Simulation summary

Rb3PdO2 (space group P41212), gap: HSE06, wavelength: 589, thickness: 500
functional: r2SCAN with independent particles and HSE06's gap
spread of the onset of absorption between polarisations: 0.00 eV
absorption coefficient at 589 nm: 0.00 per μm
limiting solar efficiency of a film 500 nm thick: 7.4 %
electronic permittivity by independent particles: 3.60

SrCaCrTiO6 (space group Pc, monoclinic), gap: own, wavelength: 589, thickness: 500
functional: r2SCAN+U with independent particles and r2SCAN+U's gap
spread of the onset of absorption between polarisations: 0.20 eV
absorption coefficient at 589 nm: 11.67 per μm
limiting solar efficiency of a film 500 nm thick: 21.3 %
electronic permittivity by independent particles: 6.97

wurtzite MgTe (space group P63mc), gap: G0W0, wavelength: 589, thickness: 500
functional: r2SCAN+rVV10 with independent particles and G0W0's gap
spread of the onset of absorption between polarisations: 0.01 eV
absorption coefficient at 589 nm: 0.00 per μm
limiting solar efficiency of a film 500 nm thick: 0.0 %
electronic permittivity by independent particles: 4.71
Abbe number: 17.8

CaCd7Al4As4S8 (space group R3m, rhombohedral), gap: HSE06, wavelength: 589, thickness: 500
functional: r2SCAN+rVV10 with independent particles and HSE06's gap
spread of the onset of absorption between polarisations: 0.36 eV
absorption coefficient at 589 nm: 0.36 per μm
limiting solar efficiency of a film 500 nm thick: 16.8 %
electronic permittivity by independent particles: 6.09

MgBO2F (space group Pbca, orthorhombic), gap: G0W0, wavelength: 150, thickness: 500
functional: r2SCAN with independent particles and G0W0's gap
spread of the onset of absorption between polarisations: 0.21 eV
absorption coefficient at 150 nm: 0.00 per μm
limiting solar efficiency of a film 500 nm thick: 0.0 %
electronic permittivity by independent particles: 2.31
Abbe number: 148.1

BeB2O4 (space group Pc, monoclinic), gap: HSE06, wavelength: 589, thickness: 500
functional: r2SCAN with independent particles and HSE06's gap
spread of the onset of absorption between polarisations: 0.20 eV
absorption coefficient at 589 nm: 0.00 per μm
limiting solar efficiency of a film 500 nm thick: 0.0 %
electronic permittivity by independent particles: 2.81
Abbe number: 122.8

NaScGeS4 (space group Pnma), gap: G0W0, wavelength: 589, thickness: 500
functional: r2SCAN with independent particles and G0W0's gap
spread of the onset of absorption between polarisations: 0.29 eV
absorption coefficient at 589 nm: 0.00 per μm
limiting solar efficiency of a film 500 nm thick: 1.0 %
electronic permittivity by independent particles: 5.14
Abbe number: 16.1

calcite-type vanadium borate, gap: own, wavelength: 589, thickness: 500
functional: r2SCAN+U with independent particles and r2SCAN+U's gap
spread of the onset of absorption between polarisations: 0.17 eV
absorption coefficient at 589 nm: 14.11 per μm
limiting solar efficiency of a film 500 nm thick: 16.7 %
electronic permittivity by independent particles: 4.66

C28H2O10N28S4 (space group P-1), gap: HSE06, wavelength: 589, thickness: 500
functional: r2SCAN with independent particles and HSE06's gap
spread of the onset of absorption between polarisations: 1.53 eV
absorption coefficient at 589 nm: 0.00 per μm
limiting solar efficiency of a film 500 nm thick: 5.5 %
electronic permittivity by independent particles: 3.61